Computed values

Q: What does PBEsol on HSE06 geometries give for a Cl–N defect pair (Cl_C–N_C) in 4H-silicon carbide (4H structure, defect charge -1, electron spin 1/2, pair of hexagonal C lattice sites, roughly C1 symmetry)?
A: The net spin magnetization summed over all C sites is 0.32 electrons, the net spin magnetization summed over all Cl sites is 0.02 electrons, the net spin magnetization summed over all N sites is 0.00 electrons and the net spin magnetization summed over all Si sites is 0.66 electrons.

Q: What does PBEsol on HSE06 geometries give for a Mg–C defect pair (Mg_C–C_i) in diamond (carbon) (charge state -1, total spin 1/2, point group approx. Cs)?
A: The net spin magnetization summed over all C sites is 1.00 electrons and the net spin magnetization summed over all Mg sites is 0.00 electrons.

Task: estimate the HSE06 result for a C–Mg defect pair (C_O–Mg_Zr) in monoclinic zirconium dioxide (charge state 0, S = 1, O site with 3 Zr neighbors at 2.09 Å on average, approximate C1 symmetry).
Answer: net spin magnetization summed over all C sites 1.20 electrons, net spin magnetization summed over all Mg sites 0.02 electrons, net spin magnetization summed over all O sites 0.51 electrons and net spin magnetization summed over all Zr sites 0.27 electrons

Q: What does DD-PBE0 on HSE06 geometries give for a C–Mg defect pair (C_O–Mg_Hf) in monoclinic hafnia (P21/c) (charge state 0, S = 1, O site with 3 Hf neighbors at 2.08 Å on average, approximate C1 symmetry) (remark: the ground state is unsure)?
A: The net spin magnetization summed over all C sites is 1.23 electrons, the net spin magnetization summed over all Hf sites is 0.22 electrons, the net spin magnetization summed over all Mg sites is 0.03 electrons and the net spin magnetization summed over all O sites is 0.52 electrons.